Computed values

Calculations on AgLi<sub>2</sub>PS<sub>4</sub> (I-42m) ([100]–[001] shear strain: +6.75%) with HSE yield a lowest Γ-point phonon frequency excluding acoustic modes (imaginary reported as negative) of 54.49 cm^-1.
Calculations on Al<sub>5</sub>Sb<sub>3</sub>As<sub>2</sub> (Cm) with GGA-PBEsol yield a lowest Γ-point phonon frequency excluding acoustic modes (imaginary reported as negative) of 56.50 cm^-1.
Calculations on TaNb<sub>3</sub>C<sub>4</sub> (Pm-3m) with r²SCAN yield a lowest Γ-point phonon frequency excluding acoustic modes (imaginary reported as negative) of 168.5 cm^-1.
Calculations on AgGa<sub>4</sub>AlSe<sub>8</sub> (P-42m) with HSE yield a lowest Γ-point phonon frequency excluding acoustic modes (imaginary reported as negative) of 42.02 cm^-1.
With r²SCAN, we obtain for wurtzite BP (P63mc) (-1.2% uniaxial strain along [0001]) a lowest Γ-point phonon frequency excluding acoustic modes (imaginary reported as negative) of 220.7 cm^-1, a mean electronic dielectric constant ε<sub>∞</sub> of 8.661, a directionally averaged long-wavelength refractive index of 2.943 and an extraordinary minus ordinary refractive index of 0.063. Measurements on unstrained BP (F-43m) find an electronic permittivity of 7.8 (300 K) and a refractive index of 3.251 (at 500 nm, 298 K).
With CHGNet 0.3.0 (machine-learned potential), we obtain for HfTa<sub>2</sub>WO<sub>10</sub> (P4mm) a lowest Γ-point phonon frequency excluding acoustic modes (imaginary reported as negative) of 30.04 cm^-1.
Calculations on GdTeSe<sub>2</sub>O (P4/nmm) ([100]–[001] shear strain: +2.4%) with PET-OMat-S (machine-learned potential) yield a lowest Γ-point phonon frequency excluding acoustic modes (imaginary reported as negative) of 33.23 cm^-1.
With r²SCAN, we obtain for AuInTe2 (I-42d) a lowest Γ-point phonon frequency excluding acoustic modes (imaginary reported as negative) of 15.75 cm^-1.
With DFT-LDA, we obtain for ScAsO<sub>3</sub> (R3m) a lowest Γ-point phonon frequency excluding acoustic modes (imaginary reported as negative) of 163.5 cm^-1, a mean electronic dielectric constant ε<sub>∞</sub> of 4.150, a directionally averaged long-wavelength refractive index of 2.037 and an extraordinary minus ordinary refractive index of -0.139.
Calculations on TiO<sub>2</sub> (Pna2<sub>1</sub>) (uniaxial strain ε = +1% along [010]) with GGA-PBEsol yield a lowest Γ-point phonon frequency excluding acoustic modes (imaginary reported as negative) of 27.56 cm^-1, a mean electronic dielectric constant ε<sub>∞</sub> of 3.209 and a directionally averaged long-wavelength refractive index of 1.791. Experiment gives unstrained TiO2 (phase not stated) a refractive index of 2.72 (powder, at 589 nm, pigment). Experiment gives unstrained TiO2 (rutile, P42/mnm) an electronic permittivity of 7.33 (low temperature).
With r²SCAN, we obtain for ZrV<sub>2</sub>O<sub>4</sub> (Imma) a lowest Γ-point phonon frequency excluding acoustic modes (imaginary reported as negative) of 35.35 cm^-1.
With r²SCAN, we obtain for Cr<sub>6</sub>N (P-31m) (at the lattice parameters of Cr<sub>6</sub>O) (remark: doubtful) a lowest Γ-point phonon frequency excluding acoustic modes (imaginary reported as negative) of 72.27 cm^-1.
With r²SCAN, we obtain for rutile SnO<sub>2</sub> (ε<sub>biax</sub> = -2.4% in the (100) plane) a lowest Γ-point phonon frequency excluding acoustic modes (imaginary reported as negative) of 121.1 cm^-1.
Calculations on SrCaZnAs<sub>2</sub> (Cmc2<sub>1</sub>) (ε<sub>biax</sub> = -0.8% in the (100) plane) with GGA-PBEsol yield a lowest Γ-point phonon frequency excluding acoustic modes (imaginary reported as negative) of 77.39 cm^-1.
With MACE-MPA-0 (machine-learned potential), we obtain for PbNb<sub>2</sub>O<sub>6</sub> (C2/m) (ε<sub>biax</sub> = -1.5% in the (001) plane) a lowest Γ-point phonon frequency excluding acoustic modes (imaginary reported as negative) of 52.64 cm^-1.
Calculations on MgSbSe<sub>2</sub>I (C2/m) (+1.6% [100] uniaxial strain, lateral dimensions fixed) with GGA-PBEsol yield a lowest Γ-point phonon frequency excluding acoustic modes (imaginary reported as negative) of 39.60 cm^-1, a mean electronic dielectric constant ε<sub>∞</sub> of 9.621 and a directionally averaged long-wavelength refractive index of 3.102.